According to ωB97M-V//ωB97X-D3(BJ), gaseous Cu (name: copper atom) (remark: not checked against measurements) has an adiabatic ionization energy of 7.70 eV.

At the CCSD(T)//ωB97X-D3(BJ) level, gaseous IrF3(NH2) (name: amidotrifluoroiridium) (remark: not checked against measurements; a ground state's spin is unsure) shows an adiabatic ionization energy of 10.28 eV.

At the ωB97M-V//ωB97X-D3(BJ) level, gaseous Mo(C2H4)(CO)4 (name: tetracarbonyl(ethylene)molybdenum) (remark: not checked against measurements; far from the other functionals) shows an adiabatic ionization energy of 7.42 eV.

At the ωB97M-V//ωB97X-D3(BJ) level, gaseous CH3C(CH2)CO2 (remark: not checked against measurements) shows an adiabatic ionization energy (AIE) with the cation as a loose complex of fragments of 9.01 eV.

At the ωB97M-V//ωB97X-D3(BJ) level, gaseous CCl3Br (name: bromotrichloromethane) (remark: not checked against measurements) shows an adiabatic ionization energy (AIE) with the cation as a loose complex of fragments of 9.97 eV and an adiabatic electron affinity (EA_a) of 1.41 eV.

At the ωB97M-V//ωB97X-D3(BJ) level, gaseous CoH(CO)4 (name: tetracarbonylhydridocobalt) (remark: not checked against measurements; far from the other functionals; the double hybrid and the other functionals disagree) shows an adiabatic ionization energy of 7.66 eV.

At the ωB97M-V//ωB97X-D3(BJ) level, gaseous Ni(CO)(OH2) (name: aqua(carbonyl)nickel) (remark: not checked against measurements) shows an adiabatic ionization energy of 6.31 eV.

At the PBE0-D3(BJ)//ωB97X-D3(BJ) level, gaseous CuCl(OH) (name: chloro(hydroxo)copper) (remark: not checked against measurements; a ground state's spin is unsure) shows an adiabatic ionization energy of 10.60 eV.

According to r2SCAN-D4//ωB97X-D3(BJ), gaseous Cr(acac)3 (name: tris(acetylacetonato)chromium) (remark: not checked against measurements; a ground state's spin is unsure) has an adiabatic ionization energy of 7.10 eV, an adiabatic electron affinity (EA_a) of -0.01 eV and a vertical detachment energy of the anion of 1.58 eV.

At the CCSD(T)//ωB97X-D3(BJ) level, gaseous CoF3 (name: cobalt trifluoride) (remark: not checked against measurements; a large triples correction; a ground state's spin is unsure) shows an adiabatic ionization energy of 13.31 eV.

At the ωB97M-V//ωB97X-D3(BJ) level, gaseous ScClBr (name: bromochloroscandium) (remark: not checked against measurements) shows an adiabatic ionization energy of 7.18 eV.

According to r2SCAN-D4//ωB97X-D3(BJ), gaseous OF2 (name: oxygen difluoride) has an adiabatic ionization energy of 12.64 eV.

At the B2GP-PLYP-D3(BJ)//ωB97X-D3(BJ) level, gaseous NiFCl (name: chlorofluoronickel) (remark: not checked against measurements; a ground state's spin is unsure) shows an adiabatic ionization energy of 11.75 eV.

According to PBE0-D3(BJ)//ωB97X-D3(BJ), gaseous MnF3 (name: manganese trifluoride) (remark: not checked against measurements) has an adiabatic ionization energy of 11.71 eV, a vertical first electron affinity of 2.28 eV, an adiabatic electron affinity (EA_a) of 3.31 eV and a vertical detachment energy of the anion of 4.59 eV.

At the r2SCAN-D4//ωB97X-D3(BJ) level, gaseous GeFCl (name: chlorofluorogermylene) (remark: not checked against measurements) shows an adiabatic ionization energy of 10.59 eV, a vertical first electron affinity of 0.99 eV, an adiabatic electron affinity (EA_a) of 1.21 eV and a vertical detachment energy of the anion of 1.40 eV.

At the r2SCAN-D4//ωB97X-D3(BJ) level, gaseous Ru(NH2)3 (name: triamidoruthenium) (remark: not checked against measurements; a ground state's spin is unsure) shows an adiabatic ionization energy of 7.37 eV.